We ran r2SCAN+rVV10 with HSE06 band edges on YOF(0001) [R-3m] on top of CaO(100) [Fm-3m] and found that its valence offset (film less substrate) is -1.64 eV and its conduction offset (film less substrate) is -0.297 eV.

We ran r2SCAN+rVV10 with HSE06 band edges on As2Te3(001) [C2/m] on top of Cu2WS4(001) [I-42m] and found that its valence offset (film less substrate) is 1.46 eV and its conduction offset (film less substrate) is -0.181 eV.

When Rb2Se3(010) [Cmc2_1] on top of GaAs(100) [F-43m] is calculated with r2SCAN+rVV10 with HSE06 band edges, the valence offset (film less substrate) is -1.34 eV and the conduction offset (film less substrate) is -1.11 eV.

When KrF2(101) [I4/mmm] on top of MoTe2(0001) [P6_3/mmc] is calculated with r2SCAN+rVV10 with HSE06 band edges, the valence offset (film less substrate) is -1.63 eV and the conduction offset (film less substrate) is 1.80 eV.

When R3c BiAlO3(11-20) on I-42d CuAlS2(110) is calculated with r2SCAN+rVV10 with HSE06 band edges, the valence offset (film less substrate) is -1.96 eV and the conduction offset (film less substrate) is -1.41 eV.

When Cu2CdGeSe4(103) [I-42m] on top of CuInSe2(103) [I-42d] is calculated with r2SCAN+rVV10 with HSE06 band edges, the valence offset (film less substrate) is 0.0356 eV and the conduction offset (film less substrate) is 0.122 eV.

We ran r2SCAN+rVV10 with HSE06 band edges on P63/mmc InGaO3(11-20) on I-42d ZnSnP2(101) and found that its valence offset (film less substrate) is -2.57 eV and its conduction offset (film less substrate) is -0.994 eV.

We ran r2SCAN+rVV10 with HSE06 band edges on Bi2SiO5(100) [Cmc2_1] on top of Ge2ON2(110) [Cmc2_1] and found that its valence offset (film less substrate) is 0.147 eV and its conduction offset (film less substrate) is -0.574 eV.

We ran r2SCAN+rVV10 with HSE06 band edges on Pm-3m CsAu(110) on Fd-3m Ge(100), fit 2 and found that its valence offset (film less substrate) is -1.12 eV and its conduction offset (film less substrate) is -0.716 eV.

When BiOF(001) [P4/nmm] on top of InGaAs2(001) [P-4m2] [zincblende (100)] is calculated with r2SCAN+rVV10 with HSE06 band edges, the valence offset (film less substrate) is -3.44 eV and the conduction offset (film less substrate) is 0.203 eV.

When CsGeI3(11-20) [R3m] on top of As2Se3(010) [P2_1/c] is calculated with r2SCAN+rVV10 with HSE06 band edges, the valence offset (film less substrate) is 0.483 eV and the conduction offset (film less substrate) is -0.414 eV.

When Bi4Si3O12(110) [I-43d] on top of LaYO3(100) [Pnma] is calculated with r2SCAN+rVV10 with HSE06 band edges, the valence offset (film less substrate) is 0.0882 eV and the conduction offset (film less substrate) is -1.43 eV.

We ran r2SCAN+rVV10 with HSE06 band edges on AlInAs2(100) [P-4m2] [zincblende (110)] on top of WSe2(0001) [P6_3/mmc], coincidence cell 2 and found that its valence offset (film less substrate) is -0.0623 eV and its conduction offset (film less substrate) is -0.0798 eV.

We ran r2SCAN+rVV10 with HSE06 band edges on CaCN2(01-12) [R-3m] on top of Cu2SnS3(010) [Cc] and found that its valence offset (film less substrate) is -2.06 eV and its conduction offset (film less substrate) is 2.20 eV.

When Zn3P2(100) [P4_2/nmc] on top of Si(100) [Fd-3m], coincidence cell 2 is calculated with r2SCAN+rVV10 with HSE06 band edges, the valence offset (film less substrate) is 0.231 eV and the conduction offset (film less substrate) is 0.286 eV.

We ran r2SCAN+rVV10 with HSE06 band edges on R3m BaTiO3(11-20) on Fm-3m HfO2(110) and found that its valence offset (film less substrate) is -0.484 eV and its conduction offset (film less substrate) is -2.25 eV.

When Cs2O(0001) [R-3m] on top of GaAs(111)B [F-43m] is calculated with r2SCAN+rVV10 with HSE06 band edges, the valence offset (film less substrate) is -0.177 eV and the conduction offset (film less substrate) is 0.784 eV.

We ran r2SCAN+rVV10 with HSE06 band edges on AgTaF6(001) [P4_2/mcm] on top of GaN(10-10) [P6_3mc] and found that its valence offset (film less substrate) is -2.48 eV and its conduction offset (film less substrate) is -0.476 eV.

We ran r2SCAN+rVV10 with HSE06 band edges on KBr(100) [Fm-3m] on top of Ba2ZrO4(001) [I4/mmm] and found that its valence offset (film less substrate) is -1.38 eV and its conduction offset (film less substrate) is -0.475 eV.

We ran r2SCAN+rVV10 with HSE06 band edges on SrNb2O6(010) [P2_1/c] on top of Cu2SnS3(010) [Cc], coincidence cell 2 and found that its valence offset (film less substrate) is -2.34 eV and its conduction offset (film less substrate) is 1.57 eV.

When BaZrO3(110) [Pm-3m] on top of CuScS2(11-20) [P3m1] is calculated with r2SCAN+rVV10 with HSE06 band edges, the valence offset (film less substrate) is -3.01 eV and the conduction offset (film less substrate) is -0.184 eV.

We ran r2SCAN+rVV10 with HSE06 band edges on AgAlSe2(101) [I-42d] on top of CuInSe2(101) [I-42d] and found that its valence offset (film less substrate) is -0.756 eV and its conduction offset (film less substrate) is 0.815 eV.

We ran r2SCAN+rVV10 with HSE06 band edges on P-1 HfZrO4(001) [baddeleyite (001)] on R-3 BaSnF6(10-10) and found that its valence offset (film less substrate) is 3.62 eV and its conduction offset (film less substrate) is 1.24 eV.

When Fm-3m Li2Te(111) on Fd-3m Ge(111) is calculated with r2SCAN+rVV10 with HSE06 band edges, the valence offset (film less substrate) is -1.47 eV and the conduction offset (film less substrate) is 0.783 eV.